First-principles data

When Cl replacing O adjacent to Ga replacing Zr (Cl_O–Ga_Zr) in monoclinic zirconia (charge -1, spin 1/2, on the O site with 3 Zr at a mean 2.09 Å, about C1 symmetry, nucleus: Zr with 7 O at 2.03 to 2.32 Å, 3.97 Å from the atom with the most spin) is calculated with DD-PBE0 on HSE06 geometries (remark: hardly checked against measurements for such a metal; this charge is never the stable one; much of the isotropic part may be the PAW potential's error; the isotropic part is numerically unsure by about 3 MHz; the orbital term is left out, and may be large; the isotropic part lacks core polarization), the isotropic ⁹¹Zr hyperfine coupling a is 5.85 MHz. When an Al atom (bonded to 4 O at 1.73 to 1.98 Å; 2.1 Å from the defect's centre; 3.6 Å into the amorphous Al2O3 from the electrode's outer plane) at an O vacancy (2.1 Å into the amorphous Al2O3 from the electrode's outer plane) in a stack of a-Al2O3 between two TiN(001) contacts (5.2 extra O/nm²) is calculated with r2SCAN ΔSCF (remark: atoms' shifts narrowly missed their lab check; one small model of the interface; the stack has a lower, rebuilt form; the frozen core made Al's shifts 12% off in test molecules), the core-level Al 2p binding-energy shift (relative to the same atom without the defect) is 0.97 eV. We ran HSE06 (partly with r2SCAN force constants) + T-matrix and Boltzmann transport on a Fe interstitial (Fe_i) in alpha-alumina (neutral defect with 2 unpaired electrons, concentration 1 × 10²⁰ cm⁻³, directionally averaged) (remark: the same calculation in r2SCAN missed its lab check; leaves out scattering by the defect's spin or reorientation; may not be converged in the phonon mesh) and found that its lattice thermal conductivity at 200 K is 39.0 W/(m K), its lattice thermal conductivity at 400 K is 19.5 W/(m K) and its lattice thermal conductivity at 600 K is 13.6 W/(m K). We ran r2SCAN on W replacing In adjacent to a vacant Zn site (W_In–Va_Zn) in IGZO (InGaZnO4) [P2/m, No. 10] (cation-ordered structure, In site coordinated by 6 O, average distance 2.19 Å, total magnetic moment 0 μB for q = +1 and 1 μB for q = 0) (remark: one charge would lose its carrier to a band; such values missed their lab check) and found that its relaxation energy (charge +1, from the geometry of charge 0) is 0.79 eV, its Huang Rhys factor (charge +1, from the geometry of charge 0) is 18, its effective phonon energy (charge +1, along the +1/0 configuration coordinate) is 38 meV, its effective phonon energy (charge 0, along the +1/0 configuration coordinate) is 37 meV and its emission width at 0 K (hole capture at charge 0) is 0.45 eV. We ran r2SCAN on the 13 O atoms (those within 4 Å of the defect) at an O vacancy holding one H (charge -1; as H on metal; the missing O was bonded to 1 In, 2 Ga and 1 Zn; nearest metals Ga at 1.7 Å, Zn at 2.1 Å, In at 2.3 Å, Ga at 2.6 Å and Ga at 3.4 Å) in non-crystalline In–Ga–Zn oxide with [In]:[Ga]:[Zn] = 1:4:1 (remark: not checked against measurements; a learned potential made the glass; metals trap two of the electrons, and in HSE06 such forms are almost never as stable as charge +1; includes a lasting rearrangement of the glass; without the cell's charged background, about 0.2 eV higher per unit of positive charge) and found that its mean initial-state O 1s binding-energy shift (relative to the same atoms without the defect) is -0.05 eV. When interstitial H (charge -1) in Ga2O3 in the amorphous phase is calculated with r2SCAN (remark: not checked against measurements; a learned potential made the glass; with the core hole its sign may differ; some sites aren't minima in HSE06; some sites include a lasting rearrangement of the glass; most sites probably have a lower form), the scatter (1σ) of the initial-state O 1s binding-energy shift (among 33 sites, each averaged over the O within 4 Å of the defect, relative to the same atoms without it) is 0.13 eV. We ran RPBE//r2SCAN+rVV10 on the reaction CuCl(CO)* + CO(g) → CuCl(CO)2* at a top Cu atom (originally bonded to 1 O) on Cu2O (111) surface, no adsorbates (lateral cell area of 1.24 nm²) (remark: not checked against measurements; a state may be metastable; its electronic state is in doubt) and found that its reaction energy of the ligand's uptake is -0.30 eV. When interstitial oxygen near the 4H-SiC(1-100)/SiO2 interface (4H-SiC side of interface 2, 5.5 Å deep, C_1Si_1 in the 0 state, Si_4 in the -2 state) is calculated with TASK (remark: one site in one model; shallow levels aren't counted; its depth differs with its charge), the stable charge with the Fermi level at the VBM of 4H-SiC is 0.00 e and the stable charge with the Fermi level at the CBM of 4H-SiC is -2 e. We ran r2SCAN on HSE06 geometries on Mn replacing Ga adjacent to a F interstitial (Mn_Ga–F_i) in gallium nitride (GaN) (charge -1, spin 2, about Cs symmetry, nucleus: Mn with 1 F at 1.82 Å and 4 N at 1.95 to 2.08 Å, part of the defect and with the most spin) (remark: not checked against measurements) and found that its quadrupole coupling eQVzz/h of ⁵⁵Mn is 18.2 MHz. When interstitial O diffusion in rhenium (Re) [P63/mmc, No. 194] is calculated with r2SCAN (remark: this method missed its lab check on diffusivities; reaching this path from the most stable site may cost more), the migration barrier for diffusion in three dimensions (without zero-point energy) is 1.53 eV and the migration barrier for diffusion in three dimensions (with zero-point energy) is 1.48 eV. We ran r2SCAN on ruthenium impurity at the CSL Σ9 (221)[1-10] symmetric tilt boundary in fcc rhodium (Rh substitutional site, 2.4 Å off the boundary plane, 1 solute/0.87 nm²) (remark: this method missed its lab check) and found that its segregation energy from a substitutional site in bulk Rh (negative if bound) is 0.09 eV. We ran r2SCAN on wurtzite ZnO with Cd on 8.33% of the cation sites ((0001) film at +2% biaxial strain, one quasi-random Zn44Cd4O48 cell) (remark: not checked against measurements) and found that its electromechanical coupling kt² is 14.3 %.